{"compound": "a-In–Ga–Zn–O with cation ratio In:Ga:Zn = 2:1:3", "system": "In atom (bonded to 6 O at 2.11 to 2.24 Å), defect-free quenched configuration #4", "method": "r2SCAN with semicore states", "remark": "such values missed their lab check, which had only other elements; a learned potential made the glass", "quadrupole coupling C_Q of ¹¹⁵In [MHz]": -151}
{"compound": "gas-phase dissociation La(NH2)(OiPr)2 → La(NH2)(OiPr) + OiPr", "method": "B2GP-PLYP-D3(BJ)//ωB97X-D3(BJ)", "remark": "not checked against measurements", "bond dissociation energy at 0 K [eV]": 4.78}
{"compound": "isolated Re adatom on hydroxylated α-Al2O3(0001) with 15.3 bridging OH per nm²", "system": "adsorption only, no surface reaction", "method": "GGA-PBEsol", "remark": "the same calculation in r2SCAN+rVV10 missed its lab check", "binding energy against the free atom (positive if bound) [eV]": 0.67}
{"compound": "single Zn atom adsorbed on monolayer WS2", "system": "adsorption only, no surface reaction", "method": "rev-vdW-DF2", "remark": "the same calculation in r2SCAN+rVV10 missed its lab check", "binding energy against the free atom (positive if bound) [eV]": 0.15}
{"compound": "zinc-blende GaP", "space_group": "F-43m, cubic", "system": "V_{Ga}-O_{P}, charge -2, C3v symmetry, local vibrational mode: the 2nd highest of 2, in a phonon gap", "method": "r²SCAN", "remark": "its lab check passed, but had no case like this; the cell may be too small", "harmonic wavenumber [cm-1]": 278, "harmonic wavenumber (64-site cell, one k-point) [cm-1]": 274, "harmonic wavenumber (¹⁸O in place of ¹⁶O at the defect's O) [cm-1]": 269}
{"compound": "the aqueous cleavage of the Ge-Ge bond of GeH2(GeH3)-GeH3 (a cluster model of germanium) by F⁻", "system": "1 further explicit water, etchant at 1 mol/L, direct path with no adduct", "method": "B3LYP-D4/C-PCM", "remark": "this method missed its lab check; with so few waters the barrier may be far off; ωB97M-V's barriers for Ge and SiGe are far above those from measured etch rates", "Gibbs energy rise at 25 °C (between the two points that set ωB97M-V's barrier) [kJ/mol]": 133.3}
{"compound": "cubic Sc2O3", "system": "Se_{O} defect", "method": "r2SCAN with HSE06 band edges", "remark": "a further charge may be stable; a charge may not be stable", "lowest stable charge [e]": -2}
{"compound": "fluorinated monoclinic HfO2(001), with 7.6 bridging F per nm², then modified (added HF: 0.9 per nm²)", "system": "recoil ejection of H from the surface, H recoil perpendicular to and away from the surface, site 0.04 Å below the outermost atom, 1 H–O surface bond, cell area 1.06 nm², 0 K", "method": "RPBE on r2SCAN geometries", "remark": "not checked against measurements", "frozen-atom removal energy (to take neutral H far away with every atom frozen) [eV]": 5.12}